According to HSE06 + SOC, mobile electrons in HgAs2 (mercury arsenide) [P-3m1, trigonal] has a (S²σ/τ)_max at T = 300 K subject to abs(S) ≥ 100 μV/K of 11 ×10¹⁰ W/(m K² s) and a (S²σ/τ)_max at T = 600 K subject to abs(S) ≥ 100 μV/K of 47 ×10¹⁰ W/(m K² s).
At the HSE06 + SOC level, p-type conduction in BaO2 (barium peroxide) [Cmce, orthorhombic] (remark: The holes are so heavy that they may hop rather than move in bands, which the calculation assumes) shows a (S²σ/τ)_max at T = 300 K of 6.5 ×10¹⁰ W/(m K² s), a (S²σ/τ)_max at T = 600 K of 7.4 ×10¹⁰ W/(m K² s) and a (S²σ/τ)_max at T = 900 K of 8.4 ×10¹⁰ W/(m K² s).
At the r2SCAN + SOC level, holes in SbPO4 [P21/m] shows a (S²σ/τ)_max at T = 300 K of 9.7 ×10¹⁰ W/(m K² s), a (S²σ/τ)_max at T = 600 K of 32 ×10¹⁰ W/(m K² s) and a (S²σ/τ)_max at T = 900 K of 55 ×10¹⁰ W/(m K² s).
At the HSE06 + SOC level, mobile electrons in NaBa3BiO6 (sodium barium bismuth oxide) [R-3c, rhombohedral] shows a (S²σ/τ)_max at T = 300 K of 2.9 ×10¹⁰ W/(m K² s), a (S²σ/τ)_max at T = 600 K of 7.5 ×10¹⁰ W/(m K² s) and a (S²σ/τ)_max at T = 900 K of 12 ×10¹⁰ W/(m K² s).
At the HSE06 + SOC level, mobile electrons in InSe (indium monoselenide) [I4/mmm, tetragonal] shows a (S²σ/τ)_max at T = 300 K of 12 ×10¹⁰ W/(m K² s), a (S²σ/τ)_max at T = 600 K of 32 ×10¹⁰ W/(m K² s) and a (S²σ/τ)_max at T = 900 K of 53 ×10¹⁰ W/(m K² s).
At the HSE06 + SOC level, p-type conduction in Mg2BN2Br [C2/c, monoclinic] shows a (S²σ/τ)_max at T = 300 K of 15 ×10¹⁰ W/(m K² s), a (S²σ/τ)_max at T = 600 K of 27 ×10¹⁰ W/(m K² s) and a (S²σ/τ)_max at T = 900 K of 33 ×10¹⁰ W/(m K² s).
At the HSE06 + SOC level, mobile electrons in RhAs2 (rhodium diarsenide) [P2_1/c, monoclinic] shows a (S²σ/τ)_max at T = 300 K of 41 ×10¹⁰ W/(m K² s), a (S²σ/τ)_max at T = 600 K of 93 ×10¹⁰ W/(m K² s) and a (S²σ/τ)_max at T = 900 K of 130 ×10¹⁰ W/(m K² s).
According to HSE06 + SOC, p-type conduction in Rb3CuO2 (rubidium copper oxide) [P2_1/c, monoclinic] (remark: The holes are so heavy that they may hop rather than move in bands, which the calculation assumes) has a (S²σ/τ)_max at T = 300 K of 2.0 ×10¹⁰ W/(m K² s), a (S²σ/τ)_max at T = 600 K of 2.0 ×10¹⁰ W/(m K² s) and a (S²σ/τ)_max at T = 900 K of 1.8 ×10¹⁰ W/(m K² s).
According to HSE06 + SOC, p-type conduction in La2CuSbS5 [Ima2, orthorhombic] has a (S²σ/τ)_max at T = 300 K of 18 ×10¹⁰ W/(m K² s), a (S²σ/τ)_max at T = 600 K of 27 ×10¹⁰ W/(m K² s) and a (S²σ/τ)_max at T = 900 K of 27 ×10¹⁰ W/(m K² s).
According to HSE06 + SOC, mobile electrons in K2Mg5Sn3 intermetallic [I4/mmm, tetragonal] has a (S²σ/τ)_max at T = 300 K of 15 ×10¹⁰ W/(m K² s), a (S²σ/τ)_max at T = 600 K of 32 ×10¹⁰ W/(m K² s) and a (S²σ/τ)_max at T = 900 K of 53 ×10¹⁰ W/(m K² s).
According to r2SCAN + SOC, mobile electrons in La2ScTaO7 (lanthanum scandium tantalum oxide) [Imma, orthorhombic] has a (S²σ/τ)_max at T = 300 K of 11 ×10¹⁰ W/(m K² s), a (S²σ/τ)_max at T = 600 K of 16 ×10¹⁰ W/(m K² s) and a (S²σ/τ)_max at T = 900 K of 18 ×10¹⁰ W/(m K² s).
At the r2SCAN + SOC level, mobile electrons in TiS5 (titanium sulfide) [Cmcm, orthorhombic] (remark: The undoped crystal's own electrons and holes change the coefficient by 10 μV/K or more up to 10¹⁹ per cm³ at 300 K, up to 10²⁰ at 600 K and up to 10²⁰ at 900 K, and the second set's often at heavier doping and lower temperature too. Those values hang on the gap, and on giving electrons and holes the same relaxation time. r2SCAN usually makes a gap too narrow. HSE06 gives these bands a gap of 0.06 eV) shows a (S²σ/τ)_max at T = 600 K subject to abs(S) ≥ 100 μV/K of 21 ×10¹⁰ W/(m K² s) and a (S²σ/τ)_max at T = 900 K subject to abs(S) ≥ 100 μV/K of 32 ×10¹⁰ W/(m K² s).
According to HSE06 + SOC, mobile electrons in KSr(CO3)F (potassium strontium carbonate fluoride) [P-6m2, hexagonal] has a (S²σ/τ)_max at T = 300 K of 3.3 ×10¹⁰ W/(m K² s), a (S²σ/τ)_max at T = 600 K of 9.1 ×10¹⁰ W/(m K² s) and a (S²σ/τ)_max at T = 900 K of 16 ×10¹⁰ W/(m K² s).
According to r2SCAN + SOC, mobile electrons in ordered Hf0.5Ti0.5O2 [I4_1md, tetragonal] has a (S²σ/τ)_max at T = 300 K of 34 ×10¹⁰ W/(m K² s), a (S²σ/τ)_max at T = 600 K of 45 ×10¹⁰ W/(m K² s) and a (S²σ/τ)_max at T = 900 K of 47 ×10¹⁰ W/(m K² s).
According to HSE06 + SOC, mobile electrons in Ge3Te2Se [P-3m1, trigonal] has a (S²σ/τ)_max at T = 300 K subject to abs(S) ≥ 100 μV/K of 71 ×10¹⁰ W/(m K² s).
According to r2SCAN + SOC, holes in ZnAl2B28 [P1] (remark: The undoped crystal's own electrons and holes change the coefficient by 10 μV/K or more up to 10¹⁹ per cm³ at 900 K, and the second set's often at heavier doping and lower temperature too. Those values hang on the gap, and on giving electrons and holes the same relaxation time. r2SCAN usually makes a gap too narrow. HSE06 gives these bands a gap of 1.27 eV) has a (S²σ/τ)_max at T = 300 K of 9.2 ×10¹⁰ W/(m K² s), a (S²σ/τ)_max at T = 600 K of 18 ×10¹⁰ W/(m K² s) and a (S²σ/τ)_max at T = 900 K of 23 ×10¹⁰ W/(m K² s).